r2SCAN predicts that a neutral nickel vacancy in LiCo₂Ni₅ (Fmm2, #42) (Ni-rich) has an E_form of 1.5 eV.